At the HSE06+SOC level, free carriers (electrons) in 27R-SiC (space group R3m, rhombohedral) shows a peak relaxation-time-normalized power factor at 300 K of 8.2 ×10¹⁰ W/(m K² s), a peak relaxation-time-normalized power factor at 600 K of 17 ×10¹⁰ W/(m K² s) and a peak relaxation-time-normalized power factor at 900 K of 38 ×10¹⁰ W/(m K² s).
At the HSE06+SOC level, holes in Cu2CdSnTe2S2 (space group Fmm2) shows a peak thermoelectric power factor per relaxation time at 300 K for a thermopower magnitude of 100 μV/K or more of 5.3 ×10¹⁰ W/(m K² s) and a peak thermoelectric power factor per relaxation time at 600 K for a thermopower magnitude of 100 μV/K or more of 33 ×10¹⁰ W/(m K² s).
According to HSE06+SOC, free carriers (electrons) in trigonal Sn₂Sb₂Te₅ (space group P3̄m1, trigonal) has a peak relaxation-time-normalized power factor at 300 K of 16 ×10¹⁰ W/(m K² s).
According to r2SCAN+SOC, free holes in hexagonal Y₃Rh₉Sn₃Si₂ (space group P6̄2m, hexagonal) (remark: The undoped crystal's own electrons and holes change the coefficient by 10 μV/K or more up to 10²¹ per cm³ at 300 K, up to 10²¹ at 600 K and up to 10²¹ at 900 K, and the second set's often at heavier doping and lower temperature too. Those values, of which some even have their sign reversed, hang on the overlap, and on giving electrons and holes the same relaxation time. HSE06 gives these bands no gap) has a peak relaxation-time-normalized power factor at 300 K of 0.48 ×10¹⁰ W/(m K² s), a peak relaxation-time-normalized power factor at 600 K of 1.0 ×10¹⁰ W/(m K² s) and a peak relaxation-time-normalized power factor at 900 K of 0.65 ×10¹⁰ W/(m K² s).
At the HSE06+SOC level, free holes in monoclinic Ba₃Sr₂Si₂N₆ (space group C2/c, monoclinic) shows a peak relaxation-time-normalized power factor at 300 K of 9.8 ×10¹⁰ W/(m K² s), a peak relaxation-time-normalized power factor at 600 K of 18 ×10¹⁰ W/(m K² s) and a peak relaxation-time-normalized power factor at 900 K of 20 ×10¹⁰ W/(m K² s).
According to HSE06+SOC, free carriers (electrons) in orthorhombic Ba₃AlSb₃ (space group Cmce, orthorhombic) has a peak relaxation-time-normalized power factor at 300 K of 4.2 ×10¹⁰ W/(m K² s), a peak relaxation-time-normalized power factor at 600 K of 12 ×10¹⁰ W/(m K² s) and a peak relaxation-time-normalized power factor at 900 K of 20 ×10¹⁰ W/(m K² s).
At the HSE06+SOC level, free holes in orthorhombic Sr₂ZnHfS₅ (space group Cmc2₁, orthorhombic) shows a peak thermoelectric power factor per relaxation time at 300 K for a thermopower magnitude of 100 μV/K or more of 6.2 ×10¹⁰ W/(m K² s).
According to HSE06+SOC, free holes in trigonal ordered Mg₀.₂Zn₀.₈S (space group P3m1, trigonal) has a peak relaxation-time-normalized power factor at 300 K of 5.6 ×10¹⁰ W/(m K² s), a peak relaxation-time-normalized power factor at 600 K of 17 ×10¹⁰ W/(m K² s) and a peak relaxation-time-normalized power factor at 900 K of 32 ×10¹⁰ W/(m K² s).
At the r2SCAN+SOC level, free holes in hexagonal Al₅C₃N (space group P6₃mc, hexagonal) (remark: The undoped crystal's own electrons and holes change the coefficient by 10 μV/K or more up to 10¹⁸ per cm³ at 900 K, and the second set's often at heavier doping and lower temperature too. Those values hang on the gap, and on giving electrons and holes the same relaxation time. r2SCAN usually makes a gap too narrow. HSE06 gives these bands a gap of 1.62 eV) shows a peak relaxation-time-normalized power factor at 300 K of 13 ×10¹⁰ W/(m K² s), a peak relaxation-time-normalized power factor at 600 K of 27 ×10¹⁰ W/(m K² s) and a peak relaxation-time-normalized power factor at 900 K of 40 ×10¹⁰ W/(m K² s).
According to HSE06+SOC, free holes in rhombohedral Sr₂Hf₇O₁₆ (space group R3̄, rhombohedral) has a peak relaxation-time-normalized power factor at 900 K of 19 ×10¹⁰ W/(m K² s).
According to HSE06+SOC, free holes in orthorhombic C₆H₈BKN₄ (space group Cmc2₁, orthorhombic) (remark: The holes are so heavy that they may hop rather than move in bands, which the calculation assumes) has a peak relaxation-time-normalized power factor at 300 K of 6.7 ×10¹⁰ W/(m K² s).
According to HSE06+SOC, electrons in La6ZnGe2S14 (space group P3) has a peak relaxation-time-normalized power factor at 900 K of 19 ×10¹⁰ W/(m K² s).
At the HSE06+SOC level, free holes in trigonal ordered Mg₀.₈Cd₀.₂Se (space group P3m1, trigonal) shows a peak thermoelectric power factor per relaxation time at 300 K for a thermopower magnitude of 100 μV/K or more of 1.4 ×10¹⁰ W/(m K² s) and a peak thermoelectric power factor per relaxation time at 600 K for a thermopower magnitude of 100 μV/K or more of 6.0 ×10¹⁰ W/(m K² s).
According to r2SCAN+SOC, holes in AuAsTeO6 (space group P-31c) (remark: The undoped crystal's own electrons and holes change the coefficient by 10 μV/K or more up to 10²¹ per cm³ at 300 K, up to 10²¹ at 600 K and up to 10²¹ at 900 K, and the second set's often at heavier doping and lower temperature too. Those values, of which some even have their sign reversed, hang on the overlap, and on giving electrons and holes the same relaxation time. r2SCAN can close a real gap) has a peak relaxation-time-normalized power factor at 600 K of 13 ×10¹⁰ W/(m K² s) and a peak relaxation-time-normalized power factor at 900 K of 6.3 ×10¹⁰ W/(m K² s).
At the r2SCAN+SOC level, free carriers (electrons) in tetragonal Nb₃Ru₅B₂ (space group P4/mbm, tetragonal) (remark: The undoped crystal's own electrons and holes change the coefficient by 10 μV/K or more up to 10²¹ per cm³ at 300 K, up to 10²¹ at 600 K and up to 10²¹ at 900 K, and the second set's often at heavier doping and lower temperature too. Those values, of which some even have their sign reversed, hang on the overlap, and on giving electrons and holes the same relaxation time. r2SCAN can close a real gap) shows a peak relaxation-time-normalized power factor at 900 K of 0.010 ×10¹⁰ W/(m K² s).
According to HSE06+SOC, free holes in monoclinic ordered SnTe₀.₂Se₀.₈ (space group C2/m, monoclinic) has a peak relaxation-time-normalized power factor at 600 K of 67 ×10¹⁰ W/(m K² s) and a peak relaxation-time-normalized power factor at 900 K of 110 ×10¹⁰ W/(m K² s).